Calculations on N on O's site next to a vacancy of Zn in wurtzite ZnO (space group P63mc) (net spin 1 μB at charge 0 and 2 μB at charge -1, in a metastable form at charge 0) with DD-r2SCAN (remark: one charge is never the lowest (negative U); may be a broken-symmetry spin state; the carrier changes its orbital on the way; from an extrapolated curve; such barriers missed their lab check, and real ones can be far lower) yield a classical activation energy for hole capture at charge -1, from the CC diagram of 0.07 eV. With RPBE//r2SCAN+rVV10, we obtain for the reaction OH(surface) + 1/2 F2(g) → F(surface) + 1/2 O2(g) + 1/2 H2(g) on Si(111), with one OH on each top Si atom, after replacing 5.2 OH per nm² by F (1.15 nm² cell) (remark: r2SCAN+rVV10 missed its lab check on metals) a mean energy of reaction for building up this coverage from zero of -0.71 eV. Calculations on Rh on Bi's site in rhombohedral Bi2Se3 (space group R-3m) with r2SCAN+rVV10 with HSE06 band edges (remark: this method missed its lab check) yield an only thermodynamically stable charge state of 0.00 e. With r2SCAN+rVV10, we obtain for a shorted capacitor of wurtzite Al0.67Sc0.33N (0001) between Ru(0001) electrodes (8 cation planes thick, ordered alloy with zigzag chains of the rarer cation, hcp Ru strained to fit the film, abrupt single-domain model, with 1 N added for each outermost cation at its top interface) (remark: not checked against measurements; such voltages were far off in lab checks, mostly with the wrong sign) a V_built-in (top-electrode minus bottom-electrode electron barrier, zero electric displacement) of 0.68 V. With HSE06 ΔSCF on r2SCAN+rVV10 geometries, we obtain for an F atom (in F5W; bonded to W, and to Ga of the surface; F-W 2.06 Å, F-surface Ga 1.90 Å) of reacted WF6 (split into F5W (on Ga and O) and F (on Ga)) on clean β-Ga₂O₃(010) slab (surface coverage 0.73 nm⁻²) (remark: its lab check passed, but had no case like this; the surface is metastable, as it has a lower form; other products may be lower) a F 1s core-level binding energy (CLBE, from the surface's pre-adsorption vacuum level, aligned to one measured peak) of 691.32 eV. With transition-state theory on r2SCAN+rVV10, we obtain for the reaction P=O + H2 → P(H)-OH of one molecule with one P=O bond in P-doped silica glass (PSG, atomic P/Si = 1/8, Si₃₂P₄O₇₄ supercell) (single site picked for low TS energy, d(P=O) = 1.45 Å, attacked P coordination 4 O, double-bond O coordination 1 P) (remark: not checked against measurements; the glass is a bond-switching model; other bonds change too; may be several orders of magnitude too high; the highest of 2 saddles; a higher saddle may lie on the way; no tunnelling or back reaction) a common logarithm of the rate constant in s⁻¹ at T = 25 °C, given a molecule neighboring the bond of -14.2 and a log10 of the rate in s⁻¹, normalized per bond, at the equilibrium gas loading for 1 bar and 25 °C of -23.7. Calculations on layered perovskite Sr₅Ti₄O₁₃ (Ruddlesden-Popper type) with Sn occupying 2 of the Ti sites in every 2 formula units (lowest arrangement found, stress-free, space group Aea2, the ideal Ruddlesden-Popper cell's axes a ≤ b) with PBEsol on r2SCAN+rVV10 geometries (remark: not checked against measurements; its symmetry isn't settled) yield a mean Born effective charge Z*aa of Sn of 4.20 e, a mean Born charge of tin in the b direction of 4.20 e, a Born effective charge along c averaged over all Sn ions of 5.26 e, a mean Born effective charge Z*aa of O of -2.90 e, a mean Born charge of oxygen in the b direction of -2.90 e and a Born effective charge along c averaged over all O ions of -2.78 e. With ωB97X-D3(BJ), we obtain for gaseous SeCl(OSiMe3)⁻ (doublet, anion of: chloro(trimethylsiloxo)selenium) a Hirshfeld partial charge on selenium of -0.02 e, a Hirshfeld partial charge on chlorine of -0.56 e, a Hirshfeld charge on the OSiMe3 ligand of -0.41 e, a Hirshfeld atomic spin population of selenium of 0.75, a Hirshfeld atomic spin population of chlorine of 0.11 and a Hirshfeld spin population on the trimethylsiloxo ligand of 0.13. Calculations on an adsorbed W monomer on Al(111) stretched biaxially by 3% with transition-state theory on PBEsol (remark: not checked against measurements; functionals disagree on its spin; the prefactor is assumed, and may be tenfold off) yield an exchange rate per path with a surface atom at 25 °C of 9.4e+08 s⁻¹, an exchange rate per path with a surface atom at 100 °C of 6.9e+09 s⁻¹, an exchange rate per path with a surface atom at 250 °C of 7.2e+10 s⁻¹ and an exchange rate per path with a surface atom at 400 °C of 2.9e+11 s⁻¹. With RPBE//r2SCAN+rVV10, we obtain for the etch step *TaCl2 + *Cl → TaCl3(g) (the Ta is an adatom, and takes Cl from the terrace) on Ta(110) + 4.9 Cl nm⁻² (terrace) (1.23 nm^2 surface supercell) (remark: not checked against measurements; a higher saddle may lie on the way; the product is barely a minimum) a backward barrier from the adsorbed product state of 0.04 eV. Calculations on a vacuum-separated HfO₂ (100) slab containing 8 cation planes and constructed from the tetragonal structure (space group P42/nmc) (Miller indices referred to a 3.6 × 3.6 × 5.2 Å cell, 4 H₂O adsorbed per 37 Å² surface cell on each side) with r2SCAN+rVV10 (remark: not checked against measurements; it may have no barrier to the lower form; only metastable) yield a surface stress component parallel to the 5.16 Å lattice vector (positive = tensile) of 0.52 N/m and a magnitude of the surface shear stress along the 5.16 Å cell edge of 0.10 N/m. With r2SCAN, we obtain for an O atom (bonded to 3 In; 3.60 Å from the defect) at an O vacancy holding two H (charge 0; as two H on metals; the missing O was bonded to 3 In; nearest metals In at 1.9 Å, In at 2.1 Å, In at 2.3 Å, In at 3.1 Å and Ga at 3.4 Å) in a-In–Ga–Zn–O with cation ratio In:Ga:Zn = 2:1:1 (remark: not checked against measurements; a learned potential made the glass; with the core hole its sign may differ) an initial-state ΔBE(O 1s) vs. the O mean in the defect-free film of -0.55 eV and an O 1s binding energy shift without final-state effects, relative to the same atom in the absence of the defect of 0.07 eV. With harmonic transition-state theory on rev-vdW-DF2, we obtain for WCl₅* + AlH₃* → AlH₃Cl* + WCl₄* on W(110) (remark: this method missed its lab check on barriers; close to its periodic image, so may depend on the cell's size; only an estimate, as no saddle converged) a log10(kf/s⁻¹) at 200 °C, per site at unit coverages of 11.0, a log10(kf/s⁻¹) at 300 °C, per site at unit coverages of 11.1, a log10(kf/s⁻¹) at 400 °C, per site at unit coverages of 11.3 and a log10 of the backward rate constant in site⁻¹ s⁻¹ at 300 °C and unit coverages of 4.1. Calculations on an O atom (bonded to 3 In; 3.60 Å from the defect) at an O vacancy (charge +2; the missing O was bonded to 4 In; nearest metals In at 2.3 Å, In at 2.5 Å, In at 2.5 Å, In at 2.7 Å and In at 3.7 Å) in amorphous In2O3 with HSE06 on r2SCAN geometries (remark: such values missed their lab check; a learned potential made the glass) yield a ¹⁷O quadrupole coupling constant (C_Q) of 4.31 MHz. With r2SCAN, we obtain for titanium disilicide (space group Fddd, No. 70) (C54 (axis setting b < a < c), under negative hydrostatic pressure) a separation of the titanium–silicon neighbours most extended by the load under a mean linear strain of 0% of 2.778 Å, a separation of the titanium–silicon neighbours most extended by the load under a mean linear strain of 0.8% of 2.807 Å, a separation of the titanium–silicon neighbours most extended by the load under a mean linear strain of 2% of 2.852 Å, a separation of the titanium–silicon neighbours most extended by the load under a mean linear strain of 4% of 2.932 Å, a separation of the titanium–silicon neighbours most extended by the load under a mean linear strain of 6% of 3.016 Å and a separation of the titanium–silicon neighbours most extended by the load under a mean linear strain of 8% of 3.107 Å. With r2SCAN+rVV10, we obtain for the ligand transfer F* + SiI(CH3)3 → I* + SiF(CH3)3, which hands I to a top Li atom (originally bonded to 5 F) on LiF(100) (1.18 nm^2 surface supercell) (remark: the product has a lower form) a r(I–Li) for the newly formed bond, product of 2.71 Å. Calculations on initially pristine NbN (100), with 10.3 N per nm² replaced by O (0.78 nm^2 surface supercell) with r2SCAN+rVV10 (remark: a rebuilt layer, which a real surface needn't reach) yield a q_O from Bader charge analysis, averaged over added O with 4 Nb in the first coordination shell of -1.30 e and an average O-Nb distance for added O with 4 bonded Nb neighbors of 2.190 Å. With LDA, we obtain for sphalerite-type AlN with Be and Zr occupying 25% and 25% of the cation sublattice, respectively (σ = 0, single SQS configuration, Al₂₄Be₁₂Zr₁₂N₄₈) (remark: not checked against measurements) a lattice constant a of 4.400 Å. With r2SCAN + one-dimensional multiphonon theory with HSE06 coupling, we obtain for Zr on Sc's site in cubic Sc2O3 (space group Ia-3) (on the Sc site with 6 O neighbours at a mean 2.12 Å, net spin 0 μB at charge +1 and 1 μB at charge 0) (remark: one charge is never the lowest (negative U); from an extrapolated curve; other routes probably dominate; such values missed their lab check badly, and real capture can be far faster) a direct nonradiative multiphonon electron capture cross section at T = 300 K, initial charge state +1 of 3e-18 cm². With r2SCAN, we obtain for a Ga atom (bonded to 4 O at 1.83 to 1.87 Å) (the higher in coupling of 2 such) in amorphous oxide of Ga and Zn in the atomic ratio 5:1 (non-defective cell, melt-quench realization 8) (remark: such values missed their lab check; a learned potential made the glass) a gallium-71 quadrupolar coupling C_Q of 19.6 MHz and a quadrupolar asymmetry parameter ηQ of 0.59. Calculations on Sn_5 on β-Si₃N₄(101̄0) (4.5 NH₂ nm⁻² and 4.5 NH nm⁻²) (most favorable lying-down configuration) with r2SCAN+rVV10 yield a shortest Sn-Sn distance in the cluster of 2.78 Å, a min. distance to a surface nitrogen atom of 2.41 Å, an overall charge state of the cluster from Bader charge analysis of -0.02 e, a Hirshfeld net spin population N↑ − N↓ of the cluster of 0.1 μB and a cluster adhesion energy referenced to the unrelaxed gas-phase cluster in its supported shape (positive means bound) of 1.55 eV. Calculations on gaseous Mg(OiPr)2 (name: diisopropoxomagnesium) with binary-encounter-Bethe (BEB) theory on Hartree-Fock orbitals with an ωB97M-V threshold (remark: not checked against measurements) yield a total electron impact ionisation cross-section at 10 eV of 0.156 Å², a total electron impact ionisation cross-section at 12 eV of 0.816 Å², a total electron impact ionisation cross-section at 15 eV of 2.54 Å², a total electron impact ionisation cross-section at 20 eV of 7.19 Å², a total electron impact ionisation cross-section at 30 eV of 14.2 Å² and a total electron impact ionisation cross-section at 50 eV of 20.3 Å². Calculations on the lanthanum–hydrogen complex (La_Hf–Hᵢ) in ordered Hf₀.₅Zr₀.₅O₂ (space group Pc, No. 7) (polar orthorhombic phase, Hf and Zr in alternate (001) planes, charge -2, atom: O with 2 Zr at 2.07 to 2.29 Å, 1 Hf at 2.14 Å, 1 La at 2.31 Å and 2 O at 2.38 to 2.39 Å, 2.2 Å from the defect) with r2SCAN ΔSCF (remark: such values missed their lab check) yield an O 1s core-level shift relative to the same site in the perfect crystal of -0.38 eV, an O 1s BE shift referenced to the mean over O sites in the pristine host of -0.60 eV, an initial-state contribution to the O 1s core-level shift relative to the same site in the perfect crystal of -0.32 eV and a final-state relaxation contribution to the O 1s BE shift from the perfect-lattice value at the same site of -0.06 eV. Calculations on an O atom (bonded to 1 Ga and 2 Zn; 3.15 Å from the defect) at an O vacancy (charge +2; the missing O was bonded to 1 Ga and 2 Zn; nearest metals Zn at 2.4 Å, Ga at 2.4 Å, Zn at 3.0 Å, Zn at 3.2 Å and Zn at 3.5 Å) in amorphous oxide of Ga and Zn in the atomic ratio 1:2 with r2SCAN (remark: not checked against measurements; a learned potential made the glass; without the cell's charged background, about 0.2 eV higher per unit of positive charge; with the core hole its sign may differ) yield an initial-state ΔBE(O 1s) vs. the O mean in the defect-free film of 0.35 eV and an O 1s binding energy shift without final-state effects, relative to the same atom in the absence of the defect of 0.26 eV.